Computed values

monoclinic zirconium dioxide in P21/c, monoclinic, Nb-vacancy pair (Nb_Zr–V_O), charge -2, spin 1/2, on the O site with 4 Zr at a mean 2.21 Å, about C1 symmetry by DD-PBE0 on HSE06 geometries => spin population summed over all Nb atoms 0.85 electrons, spin population summed over all O atoms 0.19 electrons, spin population summed over all Zr atoms -0.04 electrons